amorphous-phase InGaZnO4, Ga atom (bonded to 4 O; 3.50 Å from the defect) at an O vacancy holding two H (charge +2; as one H on metal and a hydroxyl; the missing O was bonded to 2 In and 1 Ga; nearest metals Ga at 1.8 Å, In at 2.1 Å, In at 3.0 Å, Ga at 3.7 Å and Ga at 3.7 Å) by HSE06 on r2SCAN geometries (remark: such values missed their lab check; a learned potential made the glass) → quadrupole coupling C_Q of ⁷¹Ga -11.1 MHz